DFT results

[r2SCAN+rVV10] Sc2CI2 (space group P-3m1): density of states at the Fermi energy including spin-orbit interaction = 0.05 per eV per atom